Calculated properties

GGA-PBEsol predicts that MgCu2GeSe4 in I-4 has an enthalpy of formation of -0.46 eV per atom.
PET-OMat-S (machine-learned potential) predicts that Li2HCl in R-3m (+1% biaxial strain in the (0001) plane) has a ΔE vs. the undeformed cell of 0.627 meV/atom and a mean in-plane stress σ∥ (positive = tensile) of 0.760 GPa.
MACE-MPA-0+D3(BJ) (machine-learned potential) gives K2NaGeOF5 in I4mm (+2.25% biaxial strain in the (110) plane, other dimensions held) a ΔE vs. the undeformed cell of 4.107 meV/atom and a mean in-plane stress σ∥ (positive = tensile) of 1.891 GPa.
GGA-PBEsol gives Cs2Te3 in Cmc2_1 (+2% uniaxial strain along [100], other dimensions held) a direction-averaged hole mass mh (harmonic mean) of 0.744 m₀, a ΔE vs. the undeformed cell of 1.487 meV/atom and a uniaxial stress σ (positive in tension) of 0.546 GPa.
GGA-PBEsol gives Y2Hf2Ir3 in R-3m an average DOS within approximately ±0.2 eV of the Fermi level of 0.399 states/eV per atom.
GGA-PBEsol gives BaSr3Zr4O12 in P-42m a cell volume per atom of 13.9 Å³ per atom.
r²SCAN predicts that Ca2MgSbBi in Cmc2_1 has a bulk modulus of 34 GPa.
LDA+SOC predicts that V3NbCo2 in P4/mmm has an average DOS within approximately ±0.2 eV of the Fermi level of 1.694 states/eV per atom, a highest spin magnetic moment among all atomic sites of 0.409 Bohr magnetons and a largest absolute orbital contribution to an atom's magnetic moment of 0.014 Bohr magnetons.
TASK gives delafossite ScCuO2 in R-3m (+4.5% biaxial strain in the (11-20) plane, other dimensions held) a conduction-band effective mass of 0.74 m₀.
r²SCAN+D3(BJ) predicts that AlGaSe2Te in R3m (at 8 GPa) has an average DOS within approximately ±0.2 eV of the Fermi level of 0.201 states/eV per atom.
HSE gives AlGaTeSSe in Pc a computed E_gap of 2.82 eV.
r²SCAN gives CaCoNiSi2 in I-4m2 a cell volume per atom of 14.9 Å³ per atom.